DFT results

structure II of the Σ3(111) boundary in W containing a monovacancy on the tight site by r2SCAN (our DFT code, on a learned potential's structure, grain ang: 15, mesh ang: 32, relaxed ang: 10) → E$_{seg}$ per defect -4.21 eV
oxygen on a monolayer of Tc on W on Tc(0001) at +7.5% strain by BEEF-vdW (VASP, free layers: 4, k points: 12, layers: 6, spin orbit: False) → O adsorption energy at 1/4 ML coverage -3.72 eV, perpendicular stretch frequency ν$_⊥$ of O adatoms at 1/4 ML 435 cm⁻¹
Mo Σ3(111) with substitutional S at the compressed GB site by LDA (CP2K, on a learned potential's structure, transmission mesh ang: 130) → specific resistance AR 1.227 fΩ m²
C hopping along O-Hf(for Si⁴⁺)-NH(for O) at a Si(110)/SiO2 interface, model A (around 8: Si-O-Si 129° and 153°) by HSE06 → energy after the jump minus energy before -2.03 eV, activation energy for migration 2.87 eV
atomic oxygen on a +1% strained Ti(0001) surface by BEEF-vdW (VASP, free layers: 3, k points: 12, layers: 7) → O adsorption energy at 1/4 ML coverage -5.82 eV, ΔΦ at 1/4 ML -0.09 eV
reaction in which GeHF inserts into the bond between H$_3$Si and NH$_2$ by MP2 (Psi4) → well depth of the reactant complex 74.36 kJ mol⁻¹, insertion barrier height 37.63 kJ mol⁻¹, energy of reaction -85.43 kJ mol⁻¹
across-type hop 12 of one Si atom along Si²⁺–O–Si³⁺ at the -0.1%-strained Si(110)–SiO$_2$ boundary (model D, 134° Si–O–Si bridge) by r2SCAN (VASP, on a learned potential's structure, mesh: 2) → activation energy for migration 1.11 eV
Sn substituting for Si in atomic plane 3 of the interface between amorphous Ti$_{0.33}$(Si,Ge)0.67 and Si$_{0.5}$Ge$_{0.5}$ (site 2, coordinated by 1 Ge and 3 Si, sample 4) by r2SCAN (VASP, relaxed) → segregation energy ΔE$_{seg}$ vs. bulk -0.13 eV, n-SBH change 0.027 eV, dopant-induced volume change 7.81 Å³
phosphorus dopant replacing germanium at site 4 of atomic plane 4 (coordinated by 1 Ge and 3 Si) at the interface between Si$_{0.5}$Ge$_{0.5}$ and amorphous Ti$_{0.33}$(Si,Ge)0.67, sample 2 by r²SCAN → dopant-induced volume change -1.68 Å³, residual energy after dopant removal 0.00012 eV, size of the volume change retained after the dopant is taken out 0.024 Å³
oxygen adsorbed on Nb(110) after dosing 1.3 L O$_2$ at 350 K by kinetic Monte Carlo on BEEF-vdW (VASP) → oxygen surface coverage 0.31 ML
As for Si in plane 1 (site 2, with 2 Ti and 2 Si as neighbours) at a contact of amorphous Ti0.50Si0.50 on Si, sample 10 by r2SCAN (VASP, relaxed) → segregation energy ΔE$_{seg}$ vs. bulk -1.13 eV, n-SBH change -0.048 eV, dopant-induced volume change -1.82 Å³
Ru (11$\bar{2}$2) GB with interstitial S (site 1) and two Ru vacancies (loose and tight sites) by PET-MAD (a learned potential) → E$_{seg}$ per defect -1.01 eV, excess volume ΔV/A 1.15 Å